Calculations on Hf2SeTe3 (space group #156) with r2SCAN+rVV10 yield a formation energy of -0.95 eV per atom.
Calculations on Sn2HfGeAs4 (space group #8) with PET-OMAD-S (machine-learned potential) yield a formation energy of 0.05 eV per atom.
With revPBE, we obtain for Fe2NF (space group #166) (remark: doubtful: it includes the strain energy of another functional's geometry) a formation energy of -0.35 eV per atom.
With r²SCAN, we obtain for Mn2CoPd (space group #123) a formation energy of -0.34 eV per atom.